LDA predicts that C18H14O2S2 (P-1) has a hole eff. mass (directional harmonic avg.) of 1.732 m_e.